Calculations on Au2InBi3 (Amm2) with r2SCAN meta-GGA yield an electronic DOS in a window of about ±0.2 eV centered on the Fermi energy of 0.489 states/eV per atom.
With r2SCAN meta-GGA, we obtain for PtZn (Pmmn) an electronic DOS in a window of about ±0.2 eV centered on the Fermi energy of 0.298 states/eV per atom, an average Fermi velocity of 8.621 10⁵ m/s, a Voigt–Reuss–Hill shear modulus of 49.04 GPa, an E_VRH of 134.5 GPa, a Poisson's ratio from the Hill-averaged bulk and shear moduli of 0.371 and a longitudinal sound velocity vl (polycrystalline) of 4.013 km s⁻¹.
With TASK, we obtain for RhNi2Sn (P4/mmm) an electronic DOS in a window of about ±0.2 eV centered on the Fermi energy of 0.675 states/eV per atom, an average Fermi velocity of 2.961 10⁵ m/s, a spin polarization near EF of -44.48 % and a maximum site-projected spin moment of 0.478 μ_B.
With DFT (PBEsol), we obtain for FeSi-type PtAl (under uniaxial strain of -1.6% in the [001] direction) an electronic DOS in a window of about ±0.2 eV centered on the Fermi energy of 0.200 states/eV per atom, a total energy per atom referenced to zero strain of 2.806 meV per atom and a uniaxial stress (tension positive) of -3.820 GPa.
Calculations on Ag5Li3 (P4/mmm) (9 GPa) with HSE06 hybrid DFT yield an electronic DOS in a window of about ±0.2 eV centered on the Fermi energy of 0.246 states/eV per atom.
Calculations on krypton difluoride (Fm-3m) (4 GPa) with r2SCAN+D4 (remark: doubtful: a missing or small moment may come from starting with too little spin, or none) yield an electronic DOS in a window of about ±0.2 eV centered on the Fermi energy of 2.717 states/eV per atom, an average Fermi velocity of 1.102 10⁵ m/s and a ΔH relative to I4/mmm of 856.8 meV per atom.
With PBEsol+SOC, we obtain for Mg3TaAu4 (P4/mmm) (at the lattice parameters of Mg3HfAu4) an electronic DOS in a window of about ±0.2 eV centered on the Fermi energy of 0.465 states/eV per atom.
Calculations on ZrSnPtTe6 (Cm) with DFT (PBEsol) yield an electronic DOS in a window of about ±0.2 eV centered on the Fermi energy of 0.329 states/eV per atom.
With DFT-LDA, we obtain for SnHfMoS6 (P3m1) an electronic DOS in a window of about ±0.2 eV centered on the Fermi energy of 0.217 states/eV per atom.
Calculations on V6CrGe (Pm-3) (6 GPa) with r2SCAN meta-GGA yield an electronic DOS in a window of about ±0.2 eV centered on the Fermi energy of 0.750 states/eV per atom.
With DFT-LDA, we obtain for Nb5Pb (Cmmm) an electronic DOS in a window of about ±0.2 eV centered on the Fermi energy of 0.836 states/eV per atom.
With DFT (PBEsol), we obtain for tantalum disilicide (Cmcm) (at the lattice parameters of ZrSi2) an electronic DOS in a window of about ±0.2 eV centered on the Fermi energy of 0.463 states/eV per atom.
With DFT (PBEsol), we obtain for YbPd3B2 (P6/mmm) (remark: doubtful: two programs disagree under PBEsol) an electronic DOS in a window of about ±0.2 eV centered on the Fermi energy of 1.940 states/eV per atom.
Calculations on Hf4Pd5In (P4/mmm) with r2SCAN meta-GGA yield an electronic DOS in a window of about ±0.2 eV centered on the Fermi energy of 0.704 states/eV per atom, a Voigt–Reuss–Hill shear modulus of 36.04 GPa, an E_VRH of 99.69 GPa, a c11 of 178.5 GPa, a c12 of 128.4 GPa and a c13 of 121.6 GPa.
With HSE06 hybrid DFT, we obtain for IrIn2 (Fm-3m) an electronic DOS in a window of about ±0.2 eV centered on the Fermi energy of 0.401 states/eV per atom and an average Fermi velocity of 10.37 10⁵ m/s.
With DFT (PBEsol), we obtain for Pd8Al (C2/m) (at the lattice parameters of Au8Al) (remark: doubtful) an electronic DOS in a window of about ±0.2 eV centered on the Fermi energy of 1.314 states/eV per atom.
Calculations on CoPt4Ni3 (I4/mmm) with WC yield an electronic DOS in a window of about ±0.2 eV centered on the Fermi energy of 1.414 states/eV per atom, a spin polarization near EF of -58.51 % and a maximum site-projected spin moment of 1.895 μ_B.
With DFT (PBEsol), we obtain for Zr2NbSi2 (P4/mbm) (under uniaxial strain of -2.4% in the [110] direction) an electronic DOS in a window of about ±0.2 eV centered on the Fermi energy of 0.412 states/eV per atom, a total energy per atom referenced to zero strain of 9.101 meV per atom and a uniaxial stress (tension positive) of -6.764 GPa.
Calculations on Ti2InAl (P4/mmm) (-0.8% biaxial strain in the (100) plane) with DFT-LDA yield an electronic DOS in a window of about ±0.2 eV centered on the Fermi energy of 0.817 states/eV per atom, an average Fermi velocity of 3.119 10⁵ m/s, a total energy per atom referenced to zero strain of 1.558 meV per atom and an avg. in-plane stress (+ = tension) of -1.859 GPa.
Calculations on YCo (Cmcm) (under uniaxial strain of -3% in the [100] direction, other dimensions fixed) with HSE06 hybrid DFT yield an electronic DOS in a window of about ±0.2 eV centered on the Fermi energy of 0.454 states/eV per atom and an average Fermi velocity of 4.225 10⁵ m/s.
Calculations on Y2Co4In3 (P-3m1) with r2SCAN meta-GGA yield an electronic DOS in a window of about ±0.2 eV centered on the Fermi energy of 0.764 states/eV per atom, a spin polarization near EF of -34.96 % and a maximum site-projected spin moment of 1.576 μ_B.
Calculations on ZrNbCN (Pmma) (-0.5% isotropic strain within the (001) plane) with DFT-LDA yield an electronic DOS in a window of about ±0.2 eV centered on the Fermi energy of 0.237 states/eV per atom.
Calculations on TaGe2 (P6222) with DFT (PBEsol) yield an electronic DOS in a window of about ±0.2 eV centered on the Fermi energy of 0.365 states/eV per atom, a Voigt–Reuss–Hill shear modulus of 117.0 GPa, an E_VRH of 284.2 GPa, a c11 of 303.8 GPa, a c12 of 82.16 GPa and a c13 of 78.37 GPa.
With r2SCAN meta-GGA, we obtain for tetragonal SrCuO2 (2 GPa) an electronic DOS in a window of about ±0.2 eV centered on the Fermi energy of 0.172 states/eV per atom and an average Fermi velocity of 6.945 10⁵ m/s.